Compound	Space group	System	Theory	Remark	Result
ordered W0.75Mo0.25Te2	P-6m2	n-type conduction	r2SCAN + spin-orbit coupling	The undoped crystal's own electrons and holes change the coefficient by 10 μV/K or more up to 10¹⁸ per cm³ at 600 K and up to 10¹⁹ at 900 K, and the second set's often at heavier doping and lower temperature too. Those values hang on the gap, and on giving electrons and holes the same relaxation time. r2SCAN usually makes a gap too narrow	thermoelectric power at 300 K and a carrier density of 1e+18 cm⁻³ -562 μV K⁻¹; thermoelectric power at 300 K and a carrier density of 1e+19 cm⁻³ -366 μV K⁻¹; thermoelectric power at 300 K and a carrier density of 1e+20 cm⁻³ -186 μV K⁻¹; thermoelectric power at 300 K and a carrier density of 1e+21 cm⁻³ -67 μV K⁻¹
monoclinic Cu2SiS3	Cc	holes	r2SCAN + spin-orbit coupling	-	thermoelectric power at 300 K and a carrier density of 1e+18 cm⁻³ 631 μV K⁻¹; thermoelectric power at 300 K and a carrier density of 1e+19 cm⁻³ 434 μV K⁻¹; thermoelectric power at 300 K and a carrier density of 1e+20 cm⁻³ 247 μV K⁻¹; thermoelectric power at 300 K and a carrier density of 1e+21 cm⁻³ 97 μV K⁻¹
GaBiO3	P4mm	n-type conduction	HSE06 + spin-orbit coupling	-	thermoelectric power at 300 K and a carrier density of 1e+18 cm⁻³ -373 μV K⁻¹; thermoelectric power at 300 K and a carrier density of 1e+19 cm⁻³ -185 μV K⁻¹; thermoelectric power at 300 K and a carrier density of 1e+20 cm⁻³ -55 μV K⁻¹
GeSb2Te4	R3m	n-type conduction	r2SCAN + spin-orbit coupling	The undoped crystal's own electrons and holes change the coefficient by 10 μV/K or more up to 10¹⁹ per cm³ at 300 K, up to 10²⁰ at 600 K and up to 10²⁰ at 900 K, and the second set's often at heavier doping and lower temperature too. Those values, of which some even have their sign reversed, hang on the overlap, and on giving electrons and holes the same relaxation time. r2SCAN can close a real gap. HSE06 gives these bands no gap	thermoelectric power at 300 K and a carrier density of 1e+18 cm⁻³ 11 μV K⁻¹; thermoelectric power at 300 K and a carrier density of 1e+19 cm⁻³ 1 μV K⁻¹; thermoelectric power at 300 K and a carrier density of 1e+20 cm⁻³ -25 μV K⁻¹; thermoelectric power at 300 K and a carrier density of 1e+21 cm⁻³ -71 μV K⁻¹
BaAlBO3F2	P63/m	holes	r2SCAN + spin-orbit coupling	The holes are so heavy that they may hop rather than move in bands, which the calculation assumes	thermoelectric power at 300 K and a carrier density of 1e+18 cm⁻³ 811 μV K⁻¹; thermoelectric power at 300 K and a carrier density of 1e+19 cm⁻³ 612 μV K⁻¹; thermoelectric power at 300 K and a carrier density of 1e+20 cm⁻³ 414 μV K⁻¹; thermoelectric power at 300 K and a carrier density of 1e+21 cm⁻³ 213 μV K⁻¹
AgLaSeS	R-3m	n-type conduction	r2SCAN + spin-orbit coupling	-	thermoelectric power at 300 K and a carrier density of 1e+18 cm⁻³ -419 μV K⁻¹; thermoelectric power at 300 K and a carrier density of 1e+19 cm⁻³ -229 μV K⁻¹; thermoelectric power at 300 K and a carrier density of 1e+20 cm⁻³ -88 μV K⁻¹; thermoelectric power at 300 K and a carrier density of 1e+21 cm⁻³ -42 μV K⁻¹
HfCu2Se3	C2/m	n-type conduction	HSE06 + spin-orbit coupling	-	thermoelectric power at 300 K and a carrier density of 1e+18 cm⁻³ -491 μV K⁻¹; thermoelectric power at 300 K and a carrier density of 1e+19 cm⁻³ -295 μV K⁻¹; thermoelectric power at 300 K and a carrier density of 1e+20 cm⁻³ -124 μV K⁻¹; thermoelectric power at 300 K and a carrier density of 1e+21 cm⁻³ -18 μV K⁻¹
Ba3SiO	Imma	n-type conduction	HSE06 + spin-orbit coupling	-	thermoelectric power at 300 K and a carrier density of 1e+18 cm⁻³ -351 μV K⁻¹; thermoelectric power at 300 K and a carrier density of 1e+19 cm⁻³ -187 μV K⁻¹; thermoelectric power at 300 K and a carrier density of 1e+20 cm⁻³ -87 μV K⁻¹; thermoelectric power at 300 K and a carrier density of 1e+21 cm⁻³ -29 μV K⁻¹